Simulation summary

crystal; space group; case; functional; remark; result
(110)-oriented intermetallic V8Ru surface; I4/mmm; 6.3 Å film; DFT (r2SCAN); doubtful; DOS within ~0.2 eV of E_F 1.297 states/eV per atom
intermetallic CaYPt2; -; film, in (110) orientation,, about 10 Å thick (on the ordered crystal's own axes), with Cd for the outermost Ca; DFT (PBEsol); doubtful; DOS within ~0.2 eV of E_F 0.471 states/eV per atom
(100)-oriented intermetallic ZrIn3 surface; I4/mmm; 10.6 Å film; WC; -; DOS within ~0.2 eV of E_F 0.756 states/eV per atom
strontium copper rhodium antimonide (SrCuRhSb2); P4/nmm; (100) surface, 6.8 Å film; DFT (PBEsol); -; DOS within ~0.2 eV of E_F 0.532 states/eV per atom
Hf4NiSn; P4/mcc; (101) surface, 4.2 Å film; DFT (PBEsol); -; DOS within ~0.2 eV of E_F 0.968 states/eV per atom
(110)-oriented intermetallic ScNi surface; Pm-3m; 8.8 Å film; DFT (LDA); -; DOS within ~0.2 eV of E_F 0.619 states/eV per atom
ReFeP; -; (010) film, about 8 Å thick, with Cr for the outermost Fe; DFT (r2SCAN); -; "DOS within ~0.2 eV of E_F 0.644 states/eV per atom; spin polarization near the Fermi level 10.80 %; maximum atom-resolved spin moment 3.213 Bohr magnetons"
manganese iron sulfide (MnFeS2); P-4m2; freestanding sheet, 1 layer; DFT (LDA); -; "DOS within ~0.2 eV of E_F 1.285 states/eV per atom; spin polarization near the Fermi level -56.42 %; maximum atom-resolved spin moment 0.955 Bohr magnetons"
Ti2RhC; R-3m; (11-20) surface, 5.9 Å film; AM05; -; DOS within ~0.2 eV of E_F 0.601 states/eV per atom
(101)-oriented intermetallic La4Sc surface; I4/mmm; 10.7 Å film; DFT (LDA); -; DOS within ~0.2 eV of E_F 1.676 states/eV per atom
(001)-oriented intermetallic Sr4Ag surface; I4/m; 6.0 Å film; r²SCAN+D3(BJ); doubtful; DOS within ~0.2 eV of E_F 1.118 states/eV per atom
(101)-oriented intermetallic Mg2Au3Bi surface; P4/mmm; 15.8 Å film; r²SCAN+SOC; -; DOS within ~0.2 eV of E_F 0.363 states/eV per atom
MgSc2Ni; P4/mmm; -; r²SCAN+rVV10; -; "DOS within ~0.2 eV of E_F 0.694 states/eV per atom; avg. Fermi velocity v_F 3.790 10⁵ m/s"
intermetallic Ta4Mo; -; film, in (100) orientation,, about 11 Å thick ({210} on the underlying cubic axes); vdW-DF2; -; DOS within ~0.2 eV of E_F 1.050 states/eV per atom
intermetallic Ba2SrZn; -; film, in (110) orientation,, about 8 Å thick, with Ca for the outermost Ba; DFT (r2SCAN); -; DOS within ~0.2 eV of E_F 1.235 states/eV per atom
tantalum ruthenium silicide (Ta2RuSi2); C2/m; (001) surface, 7.9 Å film; hybrid DFT (HSE06); -; DOS within ~0.2 eV of E_F 0.656 states/eV per atom
(101)-oriented intermetallic RhCu4Al5 surface; P4/m; 10.9 Å film; vdW-DF; -; DOS within ~0.2 eV of E_F 0.315 states/eV per atom
vanadium sulfide (V2S); P4/nmm; -; r²SCAN+D3(BJ); -; DOS within ~0.2 eV of E_F 0.685 states/eV per atom
strontium vanadium cobalt phosphide (SrVCoP2); I-4m2; -; PBEsol+SOC; -; "DOS within ~0.2 eV of E_F 0.847 states/eV per atom; maximum atom-resolved spin moment 0.400 Bohr magnetons; maximum on-site orbital magnetic moment (absolute value) 0.005 Bohr magnetons"
(101)-oriented intermetallic Ni4Au3 surface; I4/mmm; 8.2 Å film; r²SCAN+rVV10; -; "DOS within ~0.2 eV of E_F 0.674 states/eV per atom; spin polarization near the Fermi level -50.48 %; maximum atom-resolved spin moment 0.950 Bohr magnetons"
HfWSi; Pnma; (100) surface, 6.9 Å film; DFT (r2SCAN); -; DOS within ~0.2 eV of E_F 0.727 states/eV per atom
palladium telluride (Pd3Te2); Cmcm; (110) surface, 11.1 Å film; DFT (PBEsol); doubtful; DOS within ~0.2 eV of E_F 0.492 states/eV per atom
(100)-oriented intermetallic LaIr2Ga2 surface; P4/nmm; 8.5 Å film; MS-PBEl; -; DOS within ~0.2 eV of E_F 0.513 states/eV per atom
scandium tungsten carbide (Sc2W2C3); C2/m; -; vdW-DF3-opt1; -; DOS within ~0.2 eV of E_F 0.333 states/eV per atom
(0001)-oriented intermetallic Mg3La surface; P6_3/mmc; 7.9 Å film; hybrid DFT (HSE06); doubtful; DOS within ~0.2 eV of E_F 0.628 states/eV per atom
1T-PdSe2; -; -; HISS; -; "DOS within ~0.2 eV of E_F 0.271 states/eV per atom; avg. Fermi velocity v_F 5.255 10⁵ m/s"
Cd4HgO5; C2/m; (100) surface, 19.3 Å film; DFT (LDA); -; DOS within ~0.2 eV of E_F 0.109 states/eV per atom
(100)-oriented intermetallic La5AuSn2 surface; Pbam; 12.1 Å film; BEEF-vdW; -; DOS within ~0.2 eV of E_F 1.215 states/eV per atom
intermetallic Hf3Ru2Pd; -; film, in (101) orientation,, about 12 Å thick ({310} on the underlying cubic axes), with Co for the outermost Ru; hybrid DFT (HSE06); -; "DOS within ~0.2 eV of E_F 0.474 states/eV per atom; spin polarization near the Fermi level 16.33 %; maximum atom-resolved spin moment 1.506 Bohr magnetons"
platinum nickel silicide (PtNi3Si4); P2_1/m; (010) surface, 6.8 Å film; hybrid DFT (HSE06); -; DOS within ~0.2 eV of E_F 0.296 states/eV per atom
intermetallic LaYNiCu; F-43m; -; optB88-vdW; -; "DOS within ~0.2 eV of E_F 0.796 states/eV per atom; avg. Fermi velocity v_F 3.855 10⁵ m/s"
Y2PdAg; P4/mmm; (110) surface, 5.0 Å film; HISS; -; DOS within ~0.2 eV of E_F 0.759 states/eV per atom